Calculated properties

r²SCAN+rVV10 gives NaScSnO4 (Pmc2_1, No. 26) a density of 5.05 g/cm³, an energy above competing phases of 6 meV/atom and a cohesive energy of 5.53 eV/atom.
r²SCAN predicts that HgSnS3 (Cc, No. 9) has a formation energy of -0.29 eV/atom.
RPA, on RPBE's structures gives AgAu (01-12) (R-3m, No. 166) an adsorption energy of CO in the RPA of -0.12 eV.
r²SCAN gives Sr16Co7ScNb8O48 (110) (Fm-3m, No. 225) (NM calculation) (remark: may be polar) a surface energy of 1.74 J/m2.